Calculated properties

According to r2SCAN, Ti substituting for Sc in ScAg2CoF7 (space group Imma) (1 in 4) (remark: not the ground state; doubtful: the cells may be in different spin or electronic states, so their differences needn't come from the stated change) has a volumetric strain based on volume per atom of -0.673 %.
According to SevenNet-l3i5 (machine-learned potential), a (10-11)-oriented surface of rhombohedral potassium ruthenium oxide (KRuO3) (space group R-3m) (4.5-Å-thick slab) has a surface energy per unit area of 0.2 J/m^2.
According to r2SCAN, the neutral Pt vacancy in tetragonal Pt-Cu-Al compound PtCu2Al (space group I-4m2) (32-atom cell, μi = μi(pure element)) has a defect formation energy of 2.5 eV.
According to PBEsol+DMFT, tetragonal SrCo2PAs (space group I4mm) has a long-time d-shell moment in the paramagnet (maximum over sites) of 0.261 Bohr magnetons, a largest equal-time local magnetic moment of any d shell of 1.409 Bohr magnetons and a QP mass enhancement of 1.416.
According to vdW-DF-C09, Ag substituting for Pd in SrPdPO5 (space group C2/c) (1 in 4) (remark: doubtful: a missing or small moment may come from starting with too little spin, or none) has a DOS within ~0.4 eV of EF of 0.304 states/eV per atom.
According to rev-vdW-DF2, the neutral Si vacancy in rhombohedral Y8Si3Te3Se (space group R-3m) (30 atoms per supercell) has a DOS within ~0.4 eV of EF of 0.482 states/eV per atom.
According to LDA, PdCu2 (space group I4/mmm) has a DOS within ~0.2 eV of EF of 0.281 states/eV per atom and a Fermi-surface average of vF of 8.407 10⁵ m/s.
According to r2SCAN+rVV10, orthorhombic calcium hafnium thorium bromide (Ca2HfThBr12) (space group Pmm2) (remark: doubtful: it includes the strain energy of another functional's geometry) has a mixing energy relative to CaThBr6 and CaHfBr6 in the Pmma structure of 16.60 meV per atom.
At the PBEsol level, a B atom occupying a Ga lattice site (site 2 of 3) in tetragonal indium gallium antimonide (In2Ga5Sb7) (space group I-4m2) (1/10 substitution) shows a ΔE_sub of 1.8 eV.
According to PBEsol, neutral Bi on the Te site (site 3 of 5) in a sheet of BiSb3SeTe5 (20 atoms per supercell) has a thickness between the outermost atoms of 7.476 angstrom, an average outward movement of the atoms coordinating the defect site of -0.017 angstrom and a maximum displacement of a host atom from its unrelaxed position of 0.056 angstrom.
At the r2SCAN level, a P atom occupying a vanadium lattice site in zircon-type ScVO4 (space group I41/amd) (1/6 substitution) shows a ΔE_sub of 0.0 eV.
According to PBEsol, a (010)-oriented surface of orthorhombic PtGeTe (space group Pca21) (6.3-Å-thick slab) has an IP of 5.1 eV.
According to PBEsol, a thin film exposing the (101) face of Zr-Ti-Ag compound ZrTiAg (thickness of about 10 Å, with substitution of the outermost Ag by Au) has a workfunction of 4.0 eV.
At the AM05 level, rhombohedral calcium ruthenium oxide (Ca3RuO6) (space group R-3) shows a largest single-site spin moment (m_max) of 1.270 Bohr magnetons.
At the revPBE0 level, Mg8PSe7 (space group Imma) (middle pair) (remark: doubtful: it includes the strain energy of another functional's geometry) shows a pair interaction energy E_int (negative values indicate attraction) of -0.028 eV.
According to PBEsol, a (10-11)-oriented surface of rhombohedral V-Fe compound V7Fe6 (space group R-3m) (11.9-Å-thick slab) (remark: doubtful) has a surface energy per unit area of 3.3 J/m^2.
At the PBEsol level, a (11-20)-oriented surface of rhombohedral La-Rh-Cu-Zn compound LaRhCuZn (space group R3m) (4.3-Å-thick slab) shows a surface energy per unit area of 1.3 J/m^2.
According to LDA, orthorhombic titanium tungsten silicide (TiWSi) (space group Pnma) (remark: doubtful: it includes the strain energy of another functional's geometry) has a heat of formation of -0.6 eV/atom.
At the WC level, a (110)-oriented surface of monoclinic Pt-Cu compound Pt5Cu (space group C2/m) (8.0-Å-thick slab) shows a workfunction of 5.4 eV.
At the OFR2 level, neutral Rh on the Ga site in monoclinic Rh-Pt-Ga compound Rh3PtGa2 (space group P2/m) (24 atoms per supercell) shows a DOS within ~0.4 eV of EF of 0.859 states/eV per atom.
According to PBEsol, a C atom occupying a N lattice site (site 1 of 2) in monoclinic zirconium titanium ruthenium nitride (Zr2Ti3RuN6) (space group C2/m) (4.17% C substitution) (remark: doubtful: the cells may differ in a second way, such as a distortion that only some of them made, so their differences needn't come from the stated change) has a DOS within ~0.4 eV of EF of 0.545 states/eV per atom.
According to HSEsol, a (010)-oriented surface of monoclinic Hf6C5O (space group C2/m) (14.6-Å-thick slab) has a workfunction of 3.7 eV.
At the r2SCAN level, neutral Ge on the Si site (site 5 of 7) in monoclinic GeSi7C7Sn (space group Cm) (48 atoms per supercell) shows a DOS within ~0.4 eV of EF of 0.074 states/eV per atom.
At the PET-OMat-S (machine-learned potential) level, the (010) surface of Ru5Rh (space group Cm) (8.1 Å film) shows a surface energy per unit area of 3.1 J/m^2.